DFT results

α-quartz SiO2 (P3221), interstitial Au, in its lowest form at each charge
functional: HSE
remark: a doubtful state; it may have changed its form; not checked against measurements
change in defect formation energy at +2% biaxial strain in the (001) plane for charge state -1, with the Fermi level at the VBM: -592 meV

CCHCHCHCHC(ads) → CCHCHCCHC(ads) + H(ads) on the Ru(101̄1) surface
functional: RPBE//rev-vdW-DF2
remark: not checked against measurements
reaction energy E_rxn, non-interacting separate adsorbates: -0.46 eV

the reaction Co(Me-amd)* → Co* + Me-amd* on Si-terminated CoSi2(111), Me-amd: N,N'-dimethylacetamidinate
functional: optB88-vdW//rev-vdW-DF2
remark: the same calculation in rev-vdW-DF2 missed its lab check; no saddle was found on the path
maximum energy along the proposed reaction path, relative to the adsorbed reactant: 1.00 eV

Rh/1H-MoSe₂ free-standing monolayer with one Se2 double vacancy, both Se atoms of a column removed (one Rh atom)
functional: rev-vdW-DF2 on r2SCAN+rVV10 geometries
remark: not checked against measurements; the saddle is unconfirmed; leaving the opening costs more
penetration barrier through the sheet from the landing site: 1.36 eV